Calculations on diffusion of the pair of substitutional Ti and a vacancy on Rh sites along the Σ5 (310)[001] symmetric tilt grain boundary in CsCl-type RhAl with DFT (PBEsol) (remark: not checked against measurements; a path might leave an antisite behind; may depend on the cell's width; not relaxed in its magnetic state) yield a migration barrier in the easiest direction minus the bulk's of -2.29 eV and a migration barrier in the easiest direction minus the bulk's, plus the segregation energy of -4.00 eV.
With RPBE, we obtain for diffusion of the pair of substitutional Si and a vacancy on Ni sites along the Σ5 (310)[001] symmetric tilt grain boundary in CsCl-type NiAl (remark: not checked against measurements; a path might leave an antisite behind; the defect's lowest form includes an antisite, and might come apart; a lower path may exist) a migration barrier in the easiest direction minus the bulk's of -1.31 eV and a migration barrier in the easiest direction minus the bulk's, plus the segregation energy of -2.74 eV.
With DFT (r2SCAN), we obtain for vacancy diffusion on the O sublattice along the (100) twin boundary of monoclinic ZrO$_2$ (defect charge state 0) (remark: this method missed its lab check; a carrier is delocalized, so it depends on the cell's size; not relaxed in its magnetic state) a migration barrier in the easiest direction minus the bulk's of -0.16 eV and a migration barrier in the easiest direction minus the bulk's, plus the segregation energy of -0.13 eV.